hexagonal Pt5Sc4 (P6_3/mcm, no. 193)
functional: DFT-r2SCAN
average Bader volume of Sc: 9.9 Å^3
average Bader volume of Pt: 23.6 Å^3

orthorhombic Ag5Mg (Amm2, no. 38)
functional: DFT-r2SCAN
average Bader volume of Mg: 6.4 Å^3
average Bader volume of Ag: 19.7 Å^3

monoclinic BeBr6Na4 (Cc, no. 9)
functional: r²SCAN+rVV10
average Bader volume of Na: 10.3 Å^3
average Bader volume of Be: 2.1 Å^3
average Bader volume of Br: 45.7 Å^3

tetragonal Fe2GdGe2 (I4/mmm, no. 139)
functional: DFT-r2SCAN
average Bader volume of Gd: 17.2 Å^3
average Bader volume of Fe: 13.7 Å^3
average Bader volume of Ge: 19.9 Å^3

Ti3ZnN (P63/mmc)
functional: DFT-r2SCAN
average Bader volume of Ti: 11.7 Å^3
average Bader volume of Zn: 22.4 Å^3
average Bader volume of N: 10.6 Å^3

orthorhombic Au3Cu4Zn4 (Immm, no. 71)
functional: DFT-r2SCAN
average Bader volume of Cu: 12.2 Å^3
average Bader volume of Au: 19.2 Å^3
average Bader volume of Zn: 11.6 Å^3

orthorhombic Au4Mg2Y3 (Amm2, no. 38)
functional: DFT-r2SCAN
average Bader volume of Y: 16.2 Å^3
average Bader volume of Mg: 7.4 Å^3
average Bader volume of Au: 33.9 Å^3

CdI2-type Te2Zr
functional: r²SCAN+rVV10
average Bader volume of Zr: 15.0 Å^3
average Bader volume of Te: 38.9 Å^3

orthorhombic In2RuY3 (Cmmm, no. 65)
functional: DFT-r2SCAN
average Bader volume of Y: 16.7 Å^3
average Bader volume of Ru: 30.5 Å^3
average Bader volume of In: 31.9 Å^3

tetragonal Cl2F4PbRb2 (I4/mmm, no. 139)
functional: r²SCAN+rVV10
average Bader volume of Rb: 28.0 Å^3
average Bader volume of Pb: 14.0 Å^3
average Bader volume of Cl: 36.5 Å^3
average Bader volume of F: 17.4 Å^3

Na2AcPuTe4 (P2/m)
functional: r²SCAN+rVV10
average Bader volume of Na: 10.4 Å^3
average Bader volume of Ac: 26.9 Å^3
average Bader volume of Pu: 23.8 Å^3
average Bader volume of Te: 51.0 Å^3

orthorhombic CoS3U (Pnma, no. 62)
functional: DFT-r2SCAN
average Bader volume of Co: 10.3 Å^3
average Bader volume of U: 18.0 Å^3
average Bader volume of S: 20.6 Å^3

FrZn2Br5 (P21/m)
functional: r²SCAN+rVV10
average Bader volume of Fr: 42.8 Å^3
average Bader volume of Zn: 13.9 Å^3
average Bader volume of Br: 38.0 Å^3

monoclinic C12H17NO7 (C2, no. 5)
functional: r²SCAN+rVV10
average Bader volume of C: 6.7 Å^3
average Bader volume of H: 6.1 Å^3
average Bader volume of O: 15.0 Å^3
average Bader volume of N: 14.5 Å^3

tetragonal GaHf3Pd12 (P4/mmm, no. 123)
functional: DFT-r2SCAN
average Bader volume of Hf: 12.3 Å^3
average Bader volume of Pd: 16.6 Å^3
average Bader volume of Ga: 12.5 Å^3

monoclinic Cl6LaRb2Tl (P2_1/c, no. 14)
functional: r²SCAN+rVV10
average Bader volume of Rb: 28.8 Å^3
average Bader volume of Tl: 32.1 Å^3
average Bader volume of La: 20.6 Å^3
average Bader volume of Cl: 37.1 Å^3